[mBEEF] RbKCdTe2 (space group I-4m2): conduction-band effective mass = 0.20 m0